H-terminated Ge(100)-(2×1), one H per surface dimer atom, B2H6 adsorbed, cell footprint 1.28 nm²
functional: HSE06-D3(BJ)//r2SCAN+rVV10
remark: not checked against measurements
molecular adsorption energy (negative if bound): -0.28 eV

amorphous HfO2 surface with an OH density of 6.7 nm⁻², bis(cyclopentadienyl)dihydridomolybdenum adsorbed, cell footprint 1.19 nm²
functional: rev-vdW-DF2//r2SCAN+rVV10
remark: not checked against measurements; one patch of a glass that a learned potential made
molecular adsorption energy (negative if bound): -1.09 eV

clean TiN(100) surface, tricarbonyl(trimethylenemethane)ruthenium adsorbed on a full inhibitor layer of phenol (bound by phenol → C6H5O* + ½ H2; 5.6 per nm²), less one molecule per cell,, cell footprint 1.78 nm²
functional: r2SCAN+rVV10
remark: not checked against measurements
molecular adsorption energy (negative if bound): -0.76 eV

bare (111) face of copper, bis(diethylamino)silane adsorbed on a full inhibitor layer of aniline (bound by aniline → C6H6N* + ½ H2; 5.4 per nm²), cell footprint 1.48 nm²
functional: optB88-vdW//r2SCAN+rVV10
remark: not checked against measurements
molecular adsorption energy (negative if bound): -0.76 eV

bare (110) face of tungsten, MoF6 adsorbed on a full inhibitor layer of (dimethylamino)trimethylsilane (bound by SiMe3(NMe2) → SiC5H14N* + ½ H2; 2.0 per nm²), cell footprint 1.48 nm²
functional: optB88-vdW//r2SCAN+rVV10
remark: not checked against measurements
molecular adsorption energy (negative if bound): -2.12 eV

AlN(0001), with NH2 on three in four of the top Al atoms and NH3 on the rest, carrying the product of N-H* + Ru(acac)2(CO)2 → N-Ru(acac)(CO)2* + Hacac, H2 adsorbed, cell footprint 1.00 nm²
functional: r2SCAN+rVV10
remark: not checked against measurements; the polar slab has an unscreened field; the precursor's own reaction is doubtful
molecular adsorption energy (negative if bound): -0.08 eV

bare (110) face of molybdenum, Mo(CO)6 adsorbed on a full inhibitor layer of hexanethiol (bound by HexSH → C6H13S* + ½ H2; 5.9 per nm²), cell footprint 1.54 nm²
functional: optB88-vdW//r2SCAN+rVV10
remark: not checked against measurements
molecular adsorption energy (negative if bound): -0.49 eV

a-WO3 with 4.1 OH/nm² (W native oxide model), MoCl5 adsorbed on a full inhibitor layer of acetic acid (bound by AcOH + OH* → C2H3O2* + H2O; 3.4 per nm²), less one molecule per cell,, cell footprint 1.46 nm²
functional: rev-vdW-DF2//r2SCAN+rVV10
remark: not checked against measurements; one patch of a glass that a learned potential made
molecular adsorption energy (negative if bound): -0.94 eV

amorphous SiO2 surface with an OH density of 4.1 nm⁻², TiI4 adsorbed on a full inhibitor layer of (dimethylamino)trimethylsilane (bound by SiMe3(NMe2) + H* → SiC3H9* + C2H7N; 2.8 per nm²), less one molecule per cell,, cell footprint 1.45 nm²
functional: ωB97M-V//r2SCAN+rVV10
remark: not checked against measurements; one patch of a glass that a learned potential made; the slab has a lower form
molecular adsorption energy (negative if bound): -0.66 eV

bare (0001) face of ruthenium, bis(ethylcyclopentadienyl)ruthenium adsorbed on a full inhibitor layer of imidazole (bound by imidazole → C3H3N2* + ½ H2; 4.4 per nm²), less one molecule per cell,, cell footprint 1.57 nm²
functional: optB88-vdW//r2SCAN+rVV10
remark: not checked against measurements
molecular adsorption energy (negative if bound): -1.02 eV

amorphous TiO2 with 4.1 OH per nm², carrying the product of O-H* + Ru(EtCp)(NC4H4) → O-Ru(EtCp)* + pyrrole, H2 adsorbed, 1.46 nm² cell
functional: rev-vdW-DF2//r2SCAN+rVV10
remark: not checked against measurements; one patch of a glass that a learned potential made
molecular adsorption energy (negative if bound): -0.19 eV

Si(100)-(2×1) surface with one OH and one H per dimer and all OH groups aligned on one side of the row, RuO4 adsorbed, cell footprint 1.18 nm²
functional: r2SCAN+rVV10
remark: not checked against measurements; a lower, reacted state exists; an electron probably moves on adsorption
molecular adsorption energy (negative if bound): -0.88 eV

amorphous MoO3 with 4.1 OH per nm² (a model of molybdenum's native oxide), MoO2Cl2 adsorbed on a full inhibitor layer of bis(dimethylamino)dimethylsilane (bound by SiMe2(NMe2)2 + H* → SiC4H12N* + C2H7N; 2.0 per nm²), less one molecule per cell,, 1.46 nm² cell
functional: rev-vdW-DF2//r2SCAN+rVV10
remark: not checked against measurements; one patch of a glass that a learned potential made
molecular adsorption energy (negative if bound): -0.57 eV

amorphous Al2O3 surface with an OH density of 7.2 nm⁻², (cyclopentadienyl)indium adsorbed on a full inhibitor layer of aniline (bound by aniline + OH* → C6H6N* + H2O; 4.5 per nm²), cell footprint 1.11 nm²
functional: HSE06-D3(BJ)//r2SCAN+rVV10
remark: not checked against measurements; one patch of a glass that a learned potential made; the slab has a lower form
molecular adsorption energy (negative if bound): -0.36 eV

β-Si3N4(0001) with 6.0 Si-H and 6.0 NH per nm², tricarbonyl(trimethylenemethane)ruthenium adsorbed, 1.50 nm² cell
functional: ωB97M-V//r2SCAN+rVV10
remark: not checked against measurements
molecular adsorption energy (negative if bound): -0.59 eV

native oxide of Co metal (wurtzite CoO(0001) model, 5.7 bridging OH groups per nm²), tricarbonyl(trimethylenemethane)ruthenium adsorbed on a full inhibitor layer of (dimethylamino)trimethylsilane (bound by SiMe3(NMe2) + H* → SiC3H9* + C2H7N; 2.8 per nm²), less one molecule per cell,, cell footprint 1.40 nm²
functional: rev-vdW-DF2//r2SCAN+rVV10
remark: not checked against measurements; this method nearly closes the oxide's gap
molecular adsorption energy (negative if bound): -0.64 eV